r2SCAN gives ReOs3 (space group P63/mmc) a shear modulus of 271 GPa and a Young's modulus of 671 GPa.
r2SCAN predicts that Y3Se4 (space group I4/mmm) has a shear modulus of 41 GPa and a Young's modulus of 102 GPa.
r2SCAN gives Ti3WC4 (space group R-3m) a shear modulus of 216 GPa and a Young's modulus of 521 GPa.
r2SCAN predicts that BaRh2Ge2 (space group I4/mmm) has a shear modulus of 43 GPa and a Young's modulus of 108 GPa.
r2SCAN predicts that Sc17RuMo3O36 (space group P1) has a shear modulus of 77 GPa and a Young's modulus of 201 GPa.
r2SCAN+rVV10 gives ScZr3 (space group Pm-3m) a shear modulus of 35 GPa and a Young's modulus of 92 GPa.
r2SCAN predicts that chromium diantimonide (space group C2/c) has a shear modulus of 26 GPa and a Young's modulus of 65 GPa.
r2SCAN+rVV10 predicts that Sc4Ge3 (space group I-43d) has a shear modulus of 57 GPa and a Young's modulus of 141 GPa.